Simulation summary

Crystal & Symmetry & Method & Static relative permittivity \\
\hline
S1 Se2 & No. 4 & r2SCAN and r2SCAN+rVV10 & 9 \\
Cu1 F6 Y1 & No. 148 & r2SCAN and HSE06 & 7 \\
Pb3O2Br2 & Pnma & r2SCAN and r2SCAN+rVV10 & 18 \\
Bi1 Ca1 Cu1 S3 & No. 11 & r²SCAN & 33 \\
indium fluoride & No. 167 & r²SCAN & 6 \\
ZrGeF6 & P2/c & r2SCAN and r2SCAN+rVV10 & 38 \\
calcium hafnate & No. 99 & r²SCAN & 41 \\
As1 S2 & No. 5 & r2SCAN and r2SCAN+rVV10 & 10 \\
Al2 Ba3 Cu2 F16 & No. 4 & r2SCAN and HSE06 & 9 \\
Mg2 Se1 Te1 & No. 122 & r2SCAN and r2SCAN+rVV10 & 7 \\
La2 O4 Pt1 & No. 64 & r²SCAN & 18 \\
Cu2 O10 P2 U1 & No. 12 & r2SCAN and HSE06 & 7 \\
Ca1 Mn1 O4 Si1 & No. 62 & r2SCAN+U and HSE06 & 8 \\
thortveitite (Sc2Si2O7) & C2/m & r²SCAN & 10 \\
Cd1 Cu2 S2 Se2 Si1 & No. 42 & r²SCAN & 10 \\
lithium holmium tetraphosphate & No. 15 & r²SCAN & 6 \\